Calculated properties

When a neutral vacancy on the iridium sublattice in IrNiGe₂Si₂ (R-3m, rhombohedral) (24 atoms per supercell) is calculated with DFT (PBEsol), the N(E) within ~0.4 eV of EF is 0.350 states/eV per atom.
We ran PBEsol+D3 on In₃GaPAs₃(010) (Cm, monoclinic) (slab thickness = 10.5 Å) and found that its E_vac − E_CBM is 4.05 eV.
We ran r2SCAN+SOC on L12 TaCo₃ (Pm-3m, cubic) and found that its N(E) within ~0.4 eV of EF is 0.812 states/eV per atom.
We ran hybrid DFT (HSE06) on a neutral vacancy on the carbon sublattice (site 1 of 4) in Hf₆TiC₇ (R-3m, rhombohedral) (42 atoms per supercell) and found that its N(E) within ~0.4 eV of EF is 0.116 states/eV per atom.
We ran DFT (PBEsol) on a neutral Ar interstitial in Au7Ag2 (P-31m) (27-atom cell) (remark: doubtful) and found that its N(E) within ~0.4 eV of EF is 0.302 states/eV per atom.
We ran DFT (PBEsol) on lanthanum-site strontium (next to 3 Rh) in La₈Rh₃Co (R-3m, rhombohedral) (1/16 substitution) and found that its N(E) within ~0.4 eV of EF is 0.940 states/eV per atom.
We ran DFT (r2SCAN) on a germanium substitutional in Bi-I (1/32 substitution) and found that its a is 4.488 Å, its unit cell dimension c is 12.55 Å, its average distance from the dopant site to its 6 nearest neighbors is 3.205 Å and its volume change per atom is -0.855 %.
We ran OFR2 on silicon-site iridium in NiSi₂ (Fm-3m, cubic) (1/16 substitution) and found that its ΔE_sub is 0.19 eV.
When Zr2V3Ir (R-3m) is calculated with optB88-vdW, the N(E) within ~0.4 eV of EF is 0.938 states/eV per atom.
When lanthanum-site erbium in rhombohedral perovskite LaGaO₃ (1/6 substitution) is calculated with PBE0, the calculated HOMO-LUMO energy gap ΔEHL is 6.178 eV, the total spin moment per cell is 3 Bohr magnetons and the highest spin moment of any atom is 2.968 Bohr magnetons.
We ran DFT (LDA) on InGaAlTe₃ (Cm, monoclinic) (remark: doubtful: it includes the strain energy of another functional's geometry) and found that its E_form is -0.30 eV atom⁻¹.
We ran DFT (PBEsol) on niobium-site zirconium in Nb₂Cu₃Al (P6₃/mmc, hexagonal) (1/12 substitution) and found that its ΔE_sub is -0.39 eV.